{"formula": "Bi2NiO6 (001) surface", "sg": "P42/mnm", "case": "film thickness 4.9 Å", "xc": "SOGGA", "WF [eV]": 5.11}
{"formula": "Zn2CaSr3 (110) surface", "sg": "P4mm", "case": "film thickness 10.9 Å", "xc": "DFT-LDA", "WF [eV]": 1.55}
{"formula": "Pt3HfMg2 (10-10) surface", "sg": "P-3m1", "case": "film thickness 7.9 Å", "xc": "mBEEF", "WF [eV]": 3.99}
{"formula": "Al2AgCo (110) surface", "sg": "Fm-3m", "case": "film thickness 8.5 Å", "xc": "DFT (PBEsol)", "WF [eV]": 4.70}
{"formula": "TiNb2Cu", "sg": "P4mm", "case": "(110) surface, 6.9 Å film", "xc": "r²SCAN+rVV10", "WF [eV]": 4.46}
{"formula": "GaAg2AuLa4 (10-10) surface", "sg": "R-3m", "case": "film thickness 7.6 Å", "xc": "r2SCAN meta-GGA", "WF [eV]": 2.91}
{"formula": "Au2InSb (110) surface", "sg": "P4/mmm", "case": "film thickness 8.4 Å", "xc": "r2SCAN meta-GGA", "remark": "doubtful", "WF [eV]": 4.26}
{"formula": "Sn6Mg5Ca (010) surface", "sg": "C2/m", "case": "film thickness 21.5 Å", "xc": "HSE06 hybrid DFT", "WF [eV]": 3.82}
{"formula": "InAg4Au (100) surface", "sg": "Cmmm", "case": "film thickness 4.1 Å", "xc": "HSE06 hybrid DFT", "remark": "doubtful: the k-mesh, or the interpolation on it, may be too coarse", "WF [eV]": 4.14}
{"formula": "Pd3Ca2", "case": "(110) thin film, ~9 Å thick, outermost Ca replaced by La", "xc": "r2SCAN meta-GGA", "WF [eV]": 3.30}
{"formula": "SnNiBa (001) surface", "sg": "P213", "case": "film thickness 10.3 Å", "xc": "HSE06 hybrid DFT", "WF [eV]": 2.97}
{"formula": "Co4RuZr5 (101) surface", "sg": "P4/mmm", "case": "film thickness 9.3 Å", "xc": "r²SCAN+rVV10", "WF [eV]": 3.99}
{"formula": "InGaO2", "sg": "R-3m", "case": "(10-10) surface, 5.2 Å film", "xc": "r²SCAN+D4", "WF [eV]": 5.61}
{"formula": "ZrSc5Sb6 (010) surface", "sg": "C2/m", "case": "film thickness 12.3 Å", "xc": "HSE06 hybrid DFT", "WF [eV]": 3.89}
{"formula": "Ni2CuSb", "sg": "Fm-3m", "case": "(110) surface, 8.3 Å film", "xc": "HSE12s+SOC", "WF [eV]": 4.73}
{"formula": "SnAuCa4N2 (010) surface", "sg": "Amm2", "case": "film thickness 3.5 Å", "xc": "r2SCAN meta-GGA", "remark": "doubtful: the cells may differ in a second way, such as a distortion that only some of them made, so their differences needn't come from the stated change", "WF [eV]": 2.67}
{"formula": "Y3Pd2Sn3", "sg": "P-62m", "case": "(10-10) surface, 19.6 Å film", "xc": "vdW-DF2", "WF [eV]": 3.99}
{"formula": "Cu3AgPd2", "case": "(101) thin film, roughly 8 Å in thickness, a {310} face of the cubic parent, outermost copper substituted with lithium", "xc": "DFT (PBEsol)", "WF [eV]": 3.76}
{"formula": "MoSnS3Se", "sg": "C2/m", "case": "2D sheet, 1L nanosheet", "xc": "rVV10", "remark": "doubtful", "WF [eV]": 5.84}
{"formula": "Pd3HfSc2Ge3 (010) surface", "sg": "Amm2", "case": "film thickness 17.4 Å", "xc": "vdW-DF3-opt2", "WF [eV]": 3.79}
{"formula": "Al2Cu2Ag (101) surface", "sg": "P4/mbm", "case": "film thickness 10.3 Å", "xc": "r2SCAN meta-GGA", "WF [eV]": 4.61}
{"formula": "Fe3Al (triiron aluminide)", "sg": "P63/mmc", "case": "(0001) surface plane, film thickness 10.3 Å", "xc": "BLYP", "WF [eV]": 4.44}
{"formula": "Rh2AgZn3", "sg": "P4/mmm", "case": "(101) surface, 11.5 Å film", "xc": "WC", "WF [eV]": 3.88}
{"formula": "AlNiCo2 (100) surface", "sg": "I-4m2", "case": "film thickness 5.4 Å", "xc": "DFT (PBEsol)", "WF [eV]": 4.79}